| Crystal | Symmetry | Functional | Result |
|---|---|---|---|
| In2Ga2AlP5 | I-4m2 | rev-vdW-DF2 | theoretical E_g^dir 1.085 eV |
| Ti5W3 | P4/mmm | r²SCAN | average DOS within approximately ±0.2 eV of the Fermi level 1.492 states/eV per atom |